First-principles data

r²SCAN+rVV10 run on LiInCl4 (P2/c) finished: crystal density = 3.28 g/cc, decomposition energy (negative if stable) = 20 meV/atom, cohesion energy = 3.25 eV atom⁻¹
r²SCAN run on NiAs-type PtSb finished: crystal density = 12.59 g/cc, decomposition energy (negative if stable) = 12 meV/atom, cohesion energy = 4.54 eV atom⁻¹, DOS at EF = 0.45 per eV per atom
r²SCAN run on Cd1 Ge1 Li2 (F-43m) finished: crystal density = 4.96 g/cc, decomposition energy (negative if stable) = 8 meV/atom, cohesion energy = 2.35 eV atom⁻¹
r²SCAN run on Ag1 Rh1 S2 (P-3m1) finished: crystal density = 6.63 g/cc, cohesion energy = 3.94 eV atom⁻¹
r²SCAN run on Hf1 Ni1 S2 (P2₁/m) finished: crystal density = 7.41 g/cc, cohesion energy = 5.52 eV atom⁻¹
GGA-PBEsol run on SrCdZnO3 (Cc) finished: crystal density = 5.57 g/cc
r²SCAN run on Li1 O4 Ti2 (Imm2) finished: crystal density = 3.99 g/cc, cohesion energy = 6.25 eV atom⁻¹, DOS at EF = 0.202 per eV per atom
r²SCAN run on LiN3 (C2/m) finished: crystal density = 1.90 g/cc, decomposition energy (negative if stable) = 52 meV/atom, cohesion energy = 4.15 eV atom⁻¹; vs experiment: density 1.83 g/cm³ (298 K)